{"formula": "TiSi", "case": "(010)-cut slab, ~12 Å thick, outermost Ti replaced by Zr", "xc": "PBEsol", "electronic DOS in a window of about ±0.2 eV centered on the Fermi energy [states/eV per atom]": 0.676}
{"formula": "ordered Ge0.5Si0.5O2", "sg": "Cmmm, no. 65", "case": "(010) face, d_slab = 12.3 Å", "xc": "WC", "E_vac − E_VBM [eV]": 7.79}
{"formula": "Ga5AlN6", "sg": "P3m1", "case": "Cd substituting for Ga (site 5 of 5), 1 in 20", "xc": "r²SCAN+rVV10", "calculated largest eigenvalue gap in the neighborhood of the Fermi level [eV]": 2.158, "calculated occupied-unoccupied gap [eV]": 0.000}
{"formula": "HfMoN2", "sg": "P-6m2, no. 187", "case": "neutral nitrogen vacancy (V_N), vs. pure elements, 36 atoms/cell", "xc": "SevenNet-l3i5 (machine-learned potential)", "E_f [eV]": 2.27}
{"formula": "wurtzite MgTe", "sg": "P63mc, no. 186", "xc": "HSE06@PBE", "calculated energy band gap [eV]": 3.28, "lab value": "band gap 3.49 eV (β, wurtzite, direct)"}
{"formula": "α-MoO3", "sg": "Pnma", "case": "sheet, 1 layer", "xc": "LDA", "electron affinity [eV]": 7.03, "lab value": "MoO3 (Pnma): electron affinity 6.4 eV"}
{"formula": "C54 TiGe2", "case": "(001) face, d_slab = 6.6 Å", "xc": "PBE", "electronic DOS in a window of about ±0.2 eV centered on the Fermi energy [states/eV per atom]": 1.081}
{"formula": "ordered PtS0.75Se1.25", "sg": "P3m1, no. 156", "case": "antimony atom occupying a platinum lattice site (Sb_Pt) (site 4 of 4), site fraction 1/12", "xc": "rev-vdW-DF2", "electronic DOS in a window of about ±0.4 eV centered on the Fermi energy [states/eV per atom]": 0.228}